Calculated properties

With EAM (force field), we obtain for trigonal AlCo<sub>2</sub>Pb<sub>2</sub> (P-3m1) (+2% isotropic strain within the (0001) plane) a volume of 21.7 Å^3/atom.
Experimentally, AlFe3 (Fm-3m) has a bulk modulus of 136 GPa (298 K, isothermal). Calculations on D03 AlFe<sub>3</sub> with PET-OMat-S (machine-learned potential) yield a bulk elastic modulus of 130 GPa.
With DFT (LDA), we obtain for cubic O<sub>6</sub>TeW (Fm-3m) a calculated direct band gap of 1.558 eV.
Calculations on In₄Te₂SeS (#156) with PBE+D3(BJ) (remark: without LO-TO splitting) yield a highest phonon wavenumber at q = 0 (without LO–TO splitting) of 228 cm⁻¹.
With DFT-PBEsol, we obtain for tetragonal B<sub>2</sub>Cr<sub>2</sub>Mn (P4/mbm) (remark: not the ground state) a volume of 8.5 Å^3/atom.
Calculations on LiZrNbCo (Pmm2) with DFT (LDA) yield a volume of 14.9 Å^3/atom.
Calculations on Ba6GeN2Te (P-6m2) (+1% biaxial strain in the (0001) plane, other dimensions held) with PET-MAD-S 1.6 (machine-learned potential) yield a strain energy of 1.382 meV/atom and a mean in-plane stress (negative in compression) of 0.668 GPa.
With DFT-PBEsol, we obtain for CrZrHfN3 (I4mm) a ΔH<sub>f</sub> of -1.48 eV/atom.